First-principles data

Formula & Symmetry & Case & Method & Remark & Result \\
\hline
monoclinic HfO₂ & P2₁/c & carbon–magnesium defect pair (C_O–Mg_Hf), charge 0, spin 1, on the O site with 3 Hf at a mean 2.08 Å, about C1 symmetry, nucleus: O with 3 Hf at 2.02 to 2.11 Å, 2.73 Å from the atom with the most spin & DD-PBE0 on HSE06 geometries & the ground state is unsure & isotropic hyperfine parameter a for ¹⁷O -8.47 MHz; ¹⁷O dipolar hyperfine coupling T (A∥ = a_iso + 2T) -3.14 MHz; net spin within the atom's Voronoi cell 0.042 electrons \\
MgO & Fm-3m & Ga on Mg's site next to a vacancy of Mg, charge +2, spin 3/2, about C2v symmetry, nucleus: O with 5 Mg at 2.13 to 2.23 Å, with the most spin, mean of 2 alike & r2SCAN on HSE06 geometries & in a test radical the isotropic part was over 25% off the all-electron value & isotropic hyperfine parameter a for ¹⁷O -26.2 MHz; ¹⁷O dipolar hyperfine coupling T (A∥ = a_iso + 2T) -30.8 MHz \\
alpha-quartz SiO2 & P3221 & N on O's site next to interstitial Na, charge +1, spin 1/2, about C1 symmetry, nucleus: O with 2 Si at 1.60 to 1.61 Å, 2.69 Å from the atom with the most spin & r2SCAN on HSE06 geometries & in a test radical the isotropic part was over 25% off the all-electron value & isotropic hyperfine parameter a for ¹⁷O -3.44 MHz; ¹⁷O dipolar hyperfine coupling T (A∥ = a_iso + 2T) -4.72 MHz \\
argutite (GeO₂) & - & aluminum–nitrogen defect pair (Al_Ge–N_O), charge +1, spin 1/2, about C1 symmetry, nucleus: O with 3 Ge at 1.85 to 1.92 Å, 2.5 Å from the atom with the most spin & PBEsol on HSE06 geometries & this charge is never the stable one & isotropic hyperfine parameter a for ¹⁷O -4.80 MHz; ¹⁷O dipolar hyperfine coupling T (A∥ = a_iso + 2T) -4.59 MHz; ¹⁷O quadrupole coupling constant 7.38 MHz; net spin within the atom's Voronoi cell 0.025 electrons \\
cubic Y₂O₃ & Ia3̄ & substitutional zinc impurity at the yttrium site (Zn_Y), charge 0, spin 1/2, on the Y site with 6 O at a mean 2.28 Å, about C1 symmetry, nucleus: O with 4 Y at 2.26 to 2.37 Å, 2.79 Å from the atom with the most spin & DD-PBE0 on HSE06 geometries & a lower, rearranged state exists & isotropic hyperfine parameter a for ¹⁷O -13.2 MHz; ¹⁷O dipolar hyperfine coupling T (A∥ = a_iso + 2T) -11.2 MHz; net spin within the atom's Voronoi cell 0.063 electrons \\
A-type La₂O₃ & - & nitrogen–strontium defect pair (N_O–Sr_La), charge +3, spin 1/2, on the O site with 4 La at a mean 2.39 Å, about C1 symmetry, nucleus: O with 3 La at 2.36 to 2.40 Å and 1 Sr at 2.42 Å, 3.18 Å from the atom with the most spin & DD-PBE0 on HSE06 geometries & - & isotropic hyperfine parameter a for ¹⁷O -1.23 MHz; ¹⁷O dipolar hyperfine coupling T (A∥ = a_iso + 2T) -1.05 MHz; ¹⁷O quadrupole coupling constant 0.68 MHz; net spin within the atom's Voronoi cell 0.005 electrons \\
alpha-Al₂O₃ & R3̄c & yttrium–zinc defect pair (Y_Al–Zn_Al), charge +2, spin 3/2, about C1 symmetry, nucleus: O with 3 Al at 1.90 to 1.96 Å, 2.81 Å from the atom with the most spin & DD-PBE0 on HSE06 geometries & the ground state is unsure & isotropic hyperfine parameter a for ¹⁷O -19.4 MHz; ¹⁷O dipolar hyperfine coupling T (A∥ = a_iso + 2T) -38.6 MHz; ¹⁷O quadrupole coupling constant -11.8 MHz; net spin within the atom's Voronoi cell 0.727 electrons \\
ZrHfO₄ & Pc & nitrogen–silicon defect pair (N_O–Si_Hf), polar orthorhombic phase, Hf and Zr in alternate (001) planes, charge 0, spin 1/2, on the O site with 2 Hf and 1 Zr at a mean 2.11 Å, about C1 symmetry, nucleus: O with 1 Si at 1.72 Å, 1 Hf at 2.18 Å and 1 Zr at 2.52 Å, 2.4 Å from the atom with the most spin & HSE06 & this charge is never the stable one & isotropic hyperfine parameter a for ¹⁷O -32.5 MHz; ¹⁷O dipolar hyperfine coupling T (A∥ = a_iso + 2T) -12.8 MHz; ¹⁷O quadrupole coupling constant -3.95 MHz; electric field gradient asymmetry parameter 0.70; net spin within the atom's Voronoi cell 0.073 electrons; spin-up minus spin-down s occupation in the atom's PAW sphere 0.004 electrons \\